{"compound": "gaseous TeH(vinyl)⁺", "system": "doublet, cation of: hydrido(vinyl)tellurium", "method": "ωB97X-D3(BJ)", "Te–H distance (center to ligand) [angstrom]": 1.654, "Te–C distance (center to ligand) [angstrom]": 2.032, "C–Te–H valence angle [deg]": 95}